First-principles data

hexagonal tricopper silicide [P6₃/mmc]
functional: r²SCAN
r2SCAN work of adhesion to Zn(0001): 1.36 J/m^2
specific interfacial energy in contact with zinc (0001) using the r2SCAN functional: 0.23 J/m^2

hexagonal Mo₇C₃ [P6₃], partner: Zn(0001)
functional: r²SCAN
r2SCAN work of adhesion to Zn(0001): 2.94 J/m^2
wetting ratio W_ad/2γ with Zn(0001) (r²SCAN): 3.77

hexagonal W₇C₃ [P6₃], partner: Zn(0001), face: (0 0 1)
functional: r²SCAN
r2SCAN work of adhesion to Zn(0001): 2.88 J/m^2
wetting ratio W_ad/2γ with Zn(0001) (r²SCAN): 3.69

Fe3Si [Fm-3m], partner: Zn(0001)
functional: r²SCAN
r2SCAN work of adhesion to Zn(0001): 2.11 J/m^2
wetting ratio W_ad/2γ with Zn(0001) (r²SCAN): 2.71
specific interfacial energy in contact with zinc (0001) using the r2SCAN functional: 0.42 J/m^2

tetragonal trinickel aluminide [I4/mmm]
functional: r²SCAN
r2SCAN work of adhesion to Zn(0001): 2.60 J/m^2
specific interfacial energy in contact with zinc (0001) using the r2SCAN functional: 0.14 J/m^2
wetting ratio W_ad/2γ with Zn(0001) (r²SCAN): 3.35

hexagonal Ti₄Mn₃Fe₅ [P6̄m2], partner: Zn(0001), face: (0 0 1)
functional: r²SCAN
r2SCAN work of adhesion to Zn(0001): 3.29 J/m^2